First-principles data

ordered Na₀.₅Li₀.₅Ta₀.₅Nb₀.₅O₃ (R3) (superlattice with 1/1 periodicity) was studied in DFT (PBEsol), where its volume equals 11.3 Å³ per atom.